We ran r²SCAN on Lu12Ta3ReO28 (space group C2) (remark: the magnetic order is undecided) and found that its magnetization M is 0.05 μB per atom.

When Li3Nd3Te2O12 (space group Ia-3d) is calculated with GGA-PBEsol (remark: 4f moments left out), the magnetization M is 0.00 μB per atom.

When monoclinic Gd2Mo3O12 is calculated with r²SCAN (remark: the magnetic order is undecided), the magnetization M is 0.82 μB per atom.

When Ba5Bi2O2 (space group P4/mmm) is calculated with r²SCAN, the magnetization M is 0.00 μB per atom.

When Ti5In (space group Cmmm) is calculated with r²SCAN, the magnetization M is 0.00 μB per atom.

When Cs2Gd6N2Te7 (space group C2/m) is calculated with r2SCAN+rVV10 (remark: the magnetic order is undecided), the magnetization M is 0.00 μB per atom.

When NaGdHgF6 (space group P3) is calculated with r²SCAN (remark: the magnetic order is undecided), the magnetization M is 0.78 μB per atom.

We ran r2SCAN+U on Al2WO6 (space group P4_2/mnm) and found that its magnetization M is 0.00 μB per atom.

We ran HSE06 on K2Mg3SnP4 (space group C222) and found that its magnetization M is 0.00 μB per atom.

When GaSiS3 (space group P-31m) is calculated with r2SCAN+rVV10, the magnetization M is 0.00 μB per atom.

When Sc6Rh2Al (space group Immm) is calculated with r²SCAN, the magnetization M is 0.00 μB per atom.

We ran HSE06 on CuInS2 (space group Pna2_1) and found that its magnetization M is 0.00 μB per atom.

We ran HSE06+D3 on Cu3AsTe4 (space group I-42m) and found that its magnetization M is 0.00 μB per atom.

When Hf7N8 (space group Fm-3m) is calculated with r²SCAN, the magnetization M is 0.00 μB per atom.

When Ba3FeN3 (space group P6_3/m) is calculated with r²SCAN, the magnetization M is 0.00 μB per atom.

We ran HSE06 on Hf2TiO6 (space group Pbcn) and found that its magnetization M is 0.00 μB per atom.

We ran r2SCAN+rVV10 on Cu4TeS3 (space group Pmn2_1) and found that its magnetization M is 0.00 μB per atom.

We ran r2SCAN+rVV10 on brannerite-type MnV2O6 (space group C2/m) and found that its magnetization M is 0.00 μB per atom.

We ran r2SCAN+rVV10 on Sc2FeSi2 (space group C2/m) and found that its magnetization M is 0.00 μB per atom.

We ran r2SCAN+U on ZnNiSi2O6 (space group Pbca) and found that its magnetization M is 0.00 μB per atom.

When CsCdP (space group P4/nmm) is calculated with r2SCAN+rVV10, the magnetization M is 0.00 μB per atom.

When YAl2N3 (space group Cmc2_1) is calculated with r²SCAN, the magnetization M is 0.00 μB per atom.

We ran r²SCAN on LiCuIrO4 (space group Imma) and found that its magnetization M is 0.14 μB per atom.

We ran r2SCAN+rVV10 on Y6CoBi2 (space group Imm2) and found that its magnetization M is 0.42 μB per atom.